DFT results

Cs2Sb2STe3 in No. 1; HSE06 (remark: doubtful: it includes the strain energy of another functional's geometry); E_f: -0.63 eV per atom
cadmium aluminum sulfide in No. 166; LDA; E_f: -1.00 eV per atom
Al3Zn2Sn in No. 123; r²SCAN+SOC; E_f: 0.18 eV per atom
rubidium chloride in No. 160; r²SCAN; E_f: -2.19 eV per atom [observed: RbCl (B1, Fm-3m): formation enthalpy = -435.4 kJ/mol (298.15 K)]
Ta7W in No. 65; SevenNet-l3i5 (machine-learned potential); E_f: -0.02 eV per atom
NaLiNb2O4 in No. 164, 1 + 1 superlattice; GGA-PBEsol; E_f: -2.44 eV per atom
SrAg2Te2 in No. 139; PET-OMAD-S (machine-learned potential); E_f: -0.66 eV per atom
MgNi2In in No. 194; GGA-PBEsol; E_f: -0.17 eV per atom
InMnGaF6 in No. 149; GGA-PBEsol; E_f: -2.28 eV per atom
Sc3AgGa2 in No. 123; rVV10 (remark: doubtful: it includes the strain energy of another functional's geometry); E_f: -0.47 eV per atom
RbGaGeCl6 in No. 149; MACE-MPA-0 (machine-learned potential); E_f: -1.32 eV per atom
Sr2Rh3Sn in No. 166; GGA-PBEsol; E_f: -0.45 eV per atom
MgZn4HgO6 in No. 5; MACE-MPA-0 (machine-learned potential); E_f: -1.41 eV per atom
Al2Ga3N4P in No. 44; r²SCAN; E_f: -0.79 eV per atom
CsRbAg2S2 in No. 99; vdW-DF2; E_f: -0.76 eV per atom
ferroelectric sodium nitrite; HSE06; E_f: -0.88 eV per atom [observed: formation enthalpy = -358.7 kJ/mol (298 K)]
Zn2MgO3 in No. 164; GGA-PBEsol; E_f: -1.84 eV per atom
CdSc4C2S in No. 187; PET-OMat-S (machine-learned potential); E_f: -0.91 eV per atom
Be2PbS3 in No. 164; LDA (remark: doubtful: it includes the strain energy of another functional's geometry); E_f: -0.54 eV per atom
Ca4MgSe5 in No. 166; HSE06; E_f: -2.03 eV per atom
Pd3NiSi2 in No. 115; SCAN+rVV10; E_f: -0.60 eV per atom
La4Au3Li in No. 123; PET-OMat-S (machine-learned potential); E_f: -0.58 eV per atom
MgAlB4 in Immm; GGA-PBEsol; E_f: -0.14 eV per atom
SrZn2GaSi in No. 107; MS0; E_f: -0.30 eV per atom